Within HSE06, the (010) surface of orthorhombic InS (Pnnm) (21.4 Å film) (remark: doubtful: the k-mesh, or the interpolation on it, may be too coarse) is found to have a vacuum work function of 4.27 eV.

Within PBEsol, the (0001) facet of F1 O1 Ti1 (R-3m) (17.3 Å film) is found to have a vacuum work function of 4.03 eV.

Within r²SCAN+rVV10, the (001) surface of rock-salt ZrN (Fm-3m) (6.8 Å film) is found to have a vacuum work function of 2.16 eV. When ZrN (Fm-3m) is measured, the work function is 3.9 eV.

The (101) surface of TiNiSi4 (P4/mmm) (6.3 Å film) was studied in PBEsol, where its vacuum work function equals 4.93 eV.

The (010) surface of CoNiAl2 (Pmc21) (9.8 Å film) was studied in revPBE, where its vacuum work function equals 3.94 eV.

Within r2SCAN, the (110) facet of NaCl-type HfC (9.9 Å film) is found to have a vacuum work function of 3.42 eV. Experiment gives HfC (Fm-3m) a work function of 3.4 eV.

The (100) facet of Co1 Ge1 Ni1 Si1 (P21) (4.5 Å film) was studied in PW91, where its vacuum work function equals 4.62 eV.

The (11-20) facet of AlB2-type YB2 (6.5 Å film) was studied in PBEsol, where its vacuum work function equals 3.11 eV.

An isolated sheet of alpha-AgF2 (2 layers) was studied in r²SCAN+D3(BJ), where its vacuum work function equals 7.11 eV.

Within PBEsol, the (10-11) surface of GeSb2Te4 (R-3m) (3.7 Å film) is found to have a vacuum work function of 4.88 eV.

The (001) surface of W2MoSi6 (C222) (19.8 Å film) was studied in r²SCAN+D3(BJ), where its vacuum work function equals 4.14 eV.

Within r2SCAN, the (11-20) facet of C1 N3 Nb1 Ti3 (R3m) (4.5 Å film) is found to have a vacuum work function of 3.41 eV.